According to r2SCAN0, zinc-blende AlP has a TO phonon at Γ of 449 cm⁻¹. In the lab, AlP (F-43m) shows a zone-centre TO phonon of 439.4 cm⁻¹ (zincblende, single crystal).